DFT results

At the r2SCAN level, amorphous 76.5SiO2·12.3Al2O3·7.4B2O3·3.7P2O5 (remark: a learned potential made the glass) shows a static dielectric constant of 4.16.
According to r2SCAN, a-Si55H45 (at.%, mass density 2.145 g cm⁻³) (remark: a learned potential made the glass) has a static dielectric constant of 12.0.